* F-terminated Si(100)-(2×1), one F per dimer atom, etch step F(g) → F (on its neighbour Si), with the surface's Si-Si parted (the first reaction of F• near the Si-Si back bond of (*Si)2SiF2; once the site has reacted with 1 F2), 1.18 nm² cell: r2SCAN+rVV10 zero-point energy correction to the reaction energy, from separated reactants to product 0.05 eV
* 2×1-reconstructed Si(001) with unrebonded SB steps, otherwise H-terminated, reaction CH3* + H* → CH4(g) (recombinative desorption) at two neighbouring atoms of a step's edge (Si-CH3 and Ge-H), 4.73 nm² cell: r2SCAN+rVV10 (remark: a state with two lone dangling bonds may have a lower, spin-polarized form; its electronic state is in doubt) ΔE_ZPE of the reaction, with the products at infinite separation 0.01 eV
* aminated m-HfO₂(001) with 3.8 bridging NH₂ and 3.8 bridging OH per nm², etch step *Hf + *OH + HF(g) → *Hf-F + H2O(g) (HF turning OH into H2O), 1.06 nm² cell: r2SCAN+rVV10 (remark: other bonds change too; the surface is metastable, as it has a lower form) difference in zero-point vibrational energy between the separated products and the separated reactants 0.00 eV
* otherwise chlorine-covered germanium (001)-(2×1) surface, reaction SiH2(g) → SiH2* (addition to dangling bonds; the Si atom bridges the two sites) at the two atoms of one dimer (bare Ge and bare Ge), 2.56 nm² cell: r2SCAN+rVV10 (remark: a structure isn't fully relaxed) zero-point energy correction to the reaction energy from the separated reactants to the product 0.16 eV
* pristine β-Si₃N₄(101̄0), etch step Cl2(g) → Cl (on 1 N) + Cl (on 1 Si), with the surface's N-Si parted (Cl2 breaking its Cl-Cl bond), 1.32 nm² cell: r2SCAN+rVV10 ZPE correction to the reaction energy (separated reactants → product) 0.05 eV